Within WC, Zr2IrRu3 (R-3m) (remark: doubtful: the average over energy may be far from the value at the Fermi level itself, and can even change the other way) is found to have a N(E) within ~0.2 eV of E_F of 1.131 states/eV per atom.
silicon(IV) chloride (SiCl4) (I-43m, cubic) was studied in HSE06+D3, where its lattice parameter a equals 7.159 Å, its mass density equals 1.538 g/cm^3, its nearest-neighbor distance averaged over all atoms equals 2.016 Å, its shortest Cl–neighbor distance in the first coordination shell equals 2.016 Å and its longest Cl–X distance (X = first-shell neighbor) equals 2.016 Å. Measurements on SiCl4 (phase not stated) find a density of 1.9 g/cm³ (solid).
Within r²SCAN, ordered MgMo0.75W0.25N2 (Imm2, orthorhombic) (-2% biaxial strain in the (001) plane) is found to have a longest N–X distance (X = first-shell neighbor) of 2.144 Å and an ε_⊥ (normal to the (001) plane) of 0.940 %.
ordered Ga0.625Al0.375Se0.875S0.125 (P3m1, trigonal) (+1.5% shear strain between [11-20] and [0001]) was studied in rev-vdW-DF2, where its average electron effective mass equals 0.20 m₀.
cubic Laves phase YNi2 was studied in LDA (VWN), where its N(E) within ~0.2 eV of E_F equals 0.509 states/eV per atom.
Within TM, Sr2WTiO6 (C2/m, monoclinic) is found to have a calculated band-gap energy of 0.0 eV.
Within PBEsol+DMFT, TiVN2 (R-3m, rhombohedral) (-2.25% biaxial strain in the (0001) plane, other dimensions held) is found to have a largest paramagnetic-state d-shell local moment at long times of 0.516 Bohr magnetons, a highest instantaneous on-site magnetic moment of the d electrons of 1.837 Bohr magnetons and a quasiparticle mass enhancement 1/Z of 1.533.
Within GGA-PBEsol, KLiTlAs (R3m, rhombohedral) (on the lattice of KLiTlSb) is found to have a nearest-neighbor distance averaged over all atoms of 3.023 Å and an As-site bond length averaged over the 3 nearest neighbours of 2.719 Å.
Ca5P8 (C2/m, monoclinic) (+2% biaxial strain in the (001) plane) was studied in MVS, where its average electron effective mass equals 0.51 m₀.
Hg5Se3Te2 (Imm2) (at 1 GPa) was studied in SevenNet-l3i5 (machine-learned potential), where its V/N equals 32 A^3/atom.
Within HSE, Cs2Ca2H2Cl3F (Fmmm, orthorhombic) is found to have a calculated band-gap energy of 4.6 eV.
Within PBEsol+SOC, ZrIrGa5 (P4/mmm, tetragonal) is found to have a N(E) within ~0.2 eV of E_F of 0.387 states/eV per atom.
Within HSE, dibarium stannate (Ba2SnO4) (Fddd, orthorhombic) is found to have an average electron effective mass of 0.42 m₀.
ordered GaP0.25As0.25Sb0.5 (Amm2, orthorhombic) (at 1 GPa) was studied in r²SCAN, where its median photon energy hν for optical transitions equals 3.856 eV.
Within PET-OMat-S (machine-learned potential), Ca2GeP2 (Cmc2_1, orthorhombic) (remark: without LO-TO splitting) is found to have a highest optical phonon frequency at Γ of 311 1/cm.
CBrN (R3m, rhombohedral) was studied in r2SCANh, where its calculated band-gap energy equals 6.5 eV.
MnFeCoNi (I-4m2) (at 6 GPa) was studied in LDA, where its N(E) within ~0.2 eV of E_F equals 1.339 states/eV per atom, its average electron speed at the Fermi level equals 2.338 10⁵ m/s, its spin polarisation near the Fermi level equals 13.39 %, its maximum atom-resolved spin moment equals 1.555 Bohr magnetons, its magnetocrystalline anisotropy energy (MAE, easy axis positive) equals 0.025 meV/atom and its magnetocrystalline anisotropy energy density (positive for an easy axis) equals 0.412 MJ/m³.
Ba2FePtO6 (Fm-3m, cubic) was studied in r²SCAN, where its enthalpy of formation equals -2.0 eV/atom.
Within r²SCAN, IrNi5 (C2/m, monoclinic) (-1.6% uniaxial strain along [001]) is found to have a net spin moment of 0.8 Bohr magnetons per atom.
Ru3PtPdNi7 (Pmmm) was studied in SevenNet-l3i5 (machine-learned potential), where its compression modulus equals 232 GPa.
magnesium tetraboride (MgB4) (Pnma, orthorhombic) (+2.4% biaxial strain in the (100) plane) was studied in SevenNet-0 (machine-learned potential), where its strain energy per atom equals 9.054 meV/atom and its mean in-plane normal stress in the tension-positive convention equals 6.853 GPa.
ordered In0.1Ga0.1Al0.8As0.4P0.6 (Pm, monoclinic) (+1.5% biaxial strain in the (001) plane, other dimensions held) was studied in WC, where its calculated band-gap energy equals 1.4 eV.
Nb5WCo4 (P4/mmm) was studied in HSE, where its V/N equals 14 A^3/atom.
Within PBEsol+D3(BJ), C6H4S4 (P-1, triclinic) (at 1.5 GPa) (remark: doubtful) is found to have an average electron effective mass of 2.64 m₀.